DFT results

TiWP2 (P-3m1); DFT-HSE06; compression modulus 205 GPa
ScPtAl (P-62m); vdW-DF-cx; density of electronic states g(E) within roughly 0.2 eV on either side of the Fermi level 0.708 states/eV per atom
cubic AlLiK2H6, +1.6% biaxial strain in the (001) plane; r2SCAN+D3(BJ)-ATM (remark: without LO-TO splitting); highest phonon wavenumber at q = 0 (without LO–TO splitting) 1525 1/cm
InCu2 (No. 15); DFT-HSE06; calculated energy band gap 0.00 eV